DFT results

| Crystal | Space group | Case | Functional | Remark | Result |
|---|---|---|---|---|---|
| ordered ZnTe0.8Se0.2 | P3m1 | - | G0W0 with spin-orbit coupling | - | theoretical energy gap 1.5 eV |
| Ba3Au4Sn4 | Immm | - | r2SCAN meta-GGA | - | crystallographic density D_x 8.64 g cm⁻³; E_hull (compound itself excluded from the hull) 35 meV per atom; E_coh per atom 3.66 eV/atom; electronic DOS g(E_F) 0.58 per eV per atom |
| Na3AlAs2 | Ibam | temperature: 300, carriers: electrons, doping: 19 | phonons at Γ and the response to a field (r2SCAN+rVV10) | - | total (electronic + ionic) dielectric constant passed to AMSET 14.2; effective polar optical phonon energy ħω_po 22 meV |
| 1T-chromium ditelluride | - | - | r2SCAN+rVV10 | - | mean atomic volume 26 Å3/atom |
| Sr9Bi3N2 | P4/mmm | - | r2SCAN+rVV10 | - | bulk modulus K 37 GPa |
| kesterite Ag2ZnGeS4 | I-4 | temperature: 300 | Boltzmann equation in PET-MAD, on a structure that the potential relaxed and DFT didn't | - | relative weight of the Wigner coherence term in κ_lat at 300 K (BTE with an ML interatomic potential) 18.79 %; four-phonon scattering fraction for heat-carrying phonons at 300 K (BTE, MLIP) 30.4 %; phonon mean free path at which the normalized cumulative κ_L reaches 0.5 (BTE with an MLFF, T = 300 K) 8.4 nm; a-axis lattice thermal conductivity at 300 K (BTE, machine-learned potential) 0.72 W m⁻¹ K⁻¹; κ_L along b at 300 K (BTE, MLIP) 0.72 W m⁻¹ K⁻¹; κ_L along c at 300 K (MLIP-BTE) 0.64 W m⁻¹ K⁻¹ |
| Rb12Au6O | R-3 | (10-10) slab | r2SCAN+rVV10 | - | E_surf 0.2 J/m2 |
| Bi4As2Se3 | P-3m1 | - | HSE06 hybrid DFT | - | theoretical smallest direct gap 0.83 eV; theoretical band-gap energy (incl. SOC) 0.00 eV |
| Na3NiO3 | P-1 | - | r2SCAN+U | - | mean atomic volume 13 Å3/atom |
| r-boron monosulfide | - | - | r2SCAN+rVV10 | - | enthalpy of formation -0.5 eV/atom |
| chalcopyrite copper aluminum disulfide | - | - | phonons at Γ and the response to a field (r2SCAN+rVV10) | - | total (electronic + ionic) dielectric constant passed to AMSET 7.9; effective polar optical phonon energy ħω_po 54 meV |
| CdAl4Sb4S | Cm | - | the Wannier-Mott model (on r2SCAN's masses and permittivity) | by the Wannier-Mott model | theoretical excitonic binding energy entering the optical bandgap 0.01 eV |